{"formula": "wurtzite-phase Al0.67Sc0.33N (0001) layer between two grounded V-terminated VN (111) contacts", "case": "ordered-alloy slab of 8 cation planes, minority cations forming zigzag chains, NaCl-structure VN strained to fit the slab, abrupt single-domain approximation, interface where the polarization points into the slab", "xc": "r2SCAN+rVV10", "remark": "not checked against measurements; an electrode reconstructed", "areal density of Sc(film)–V(electrode) contacts [per nm²]": 14.5, "shortest Sc(film)–V(electrode) distance [Å]": 2.61, "average length of interfacial contacts between Sc atoms of the film and V atoms of the electrode [Å]": 3.10}